Computed values

[PBEsol on r2SCAN geometries] Ta2AlC in P63/mmc, Bi on C's site (remark: not checked against measurements): solution energy (against bulk Bi and diamond) = 10.76 eV